First-principles data

| Compound | Symmetry | System | Functional | Remark | Result |
|---|---|---|---|---|---|
| Mo2Cr3Fe | R-3m | - | HSE | - | average DOS within approximately ±0.4 eV of the Fermi level 0.754 states/eV per atom |
| Cr2Rh3Zn | P4/mmm | (110) surface plane, 4.2 Å thick film | GGA-PBEsol | - | net magnetization 0.71 μB per atom |
| CsKAc2Cl8 | Imma | - | r²SCAN | - | mean atomic volume 33.0 Å3/atom |
| LaRuFeSi2 | I-4m2 | Zr_La center, substitution level 1/5 | vdW-DF3-opt2 | - | average DOS within approximately ±0.4 eV of the Fermi level 0.687 states/eV per atom |
| Ge5Te6 | C2/m | Sb substituting for Ge (site 2 of 3), 1 in 15 | HSE | doubtful: it includes the strain energy of another functional's geometry | ΔE_sub -0.24 eV |
| InGaAl4P6 | P3m1 | neutral V_Al center (site 2 of 4), 36-atom supercell | r²SCAN | - | mean outward relaxation of the nearest neighbours around the defect 0.028 Å; max. displacement of host atoms 0.037 Å |
| barium boride | Pm-3m | (311) surface plane, 5.1 Å thick film | HSE12s | - | conduction band minimum below the vacuum level 2.81 eV |
| Rb2CrH5 | P4/mmm | neutral V_Cr center, 32-atom supercell | r²SCAN | not the ground state | mean outward relaxation of the nearest neighbours around the defect -0.278 Å; max. displacement of host atoms 2.455 Å |
| Ga2SeTe2 | Cc | P_Se center, substitution level 1/6 | LDA | doubtful: it includes the strain energy of another functional's geometry | ΔE_sub 1.70 eV |
| barium iridium trioxide | C2/c | - | vdW-DF2 | - | average DOS within approximately ±0.4 eV of the Fermi level 0.611 states/eV per atom |
| CaCu11Si | P-1 | neutral Si-on-Cu antisite (next to 8 Cu and 2 Si), 26-atom cell | r²SCAN | - | mean outward relaxation of the nearest neighbours around the defect -0.012 Å; max. displacement of host atoms 0.077 Å |
| Hf2TiTe6 | C2/m | two-dimensional structure, 2-layer slab | LDA | - | average DOS within approximately ±0.2 eV of the Fermi level 0.348 states/eV per atom |
| SrPt3Si2 | P6/mmm | - | HSE | - | B_0 153 GPa |
| Sn2PtS4Se2 | - | sheet | HSE12 | doubtful | conduction band minimum below the vacuum level 4.42 eV |
| Nb2CoPt | P4/mmm | neutral V_Co center, 32-atom cell, chemical potentials of the pure elements | GGA-PBEsol | - | formation energy E_f 2.40 eV |
| MgIrCoAl | F-43m | (110) surface plane, 4.2 Å thick film | GGA-PBEsol | - | average DOS within approximately ±0.2 eV of the Fermi level 1.121 states/eV per atom; spin polarisation of the electronic states near the Fermi level -53.05 %; maximum local spin moment 1.423 μ_B |
| RaCd2Sb2 | P-3m1 | (10-11) surface plane, 11.1 Å thick film | HSE | - | mean distance to the closest neighbouring atom 2.993 Å; height difference between the highest and lowest nuclei in the film 8.294 Å; minimum interatomic distance 2.788 Å |
| Fe3Sn7 | Im-3m | neutral H_i center, supercell of 40 atoms, under iron-rich conditions | GGA-PBEsol | - | formation energy E_f 0.09 eV |
| La2PdO2 | I4/mmm | (100) surface plane, 7.9 Å thick film | HSE | - | calculated band-gap energy 0.57 eV |
| Ti5MoZn4 | P4/mmm | - | SevenNet-l3i5 (machine-learned potential) | without LO-TO splitting | highest phonon wavenumber at q = 0 (without LO–TO splitting) 226 cm⁻¹ |
| In7AlP8 | Fmm2 | neutral O interstitial, 32-atom cell, from the pure elements | GGA-PBEsol | - | formation energy E_f -2.20 eV |
| Zr2NbRh | P4/mmm | (110) surface plane, 7.0 Å thick film | r²SCAN | - | surface energy σ 2.02 J/m^2 |
| Sr2Ni4Ga3Sn | C222 | Cu_Ni center (site 2 of 3), substitution level 1/12 | r2SCAN+rVV10 | - | average DOS within approximately ±0.4 eV of the Fermi level 0.550 states/eV per atom |
| Na2Li2SrP2 | R-3m | - | rev-vdW-DF2 | - | calculated band-gap energy 1.10 eV |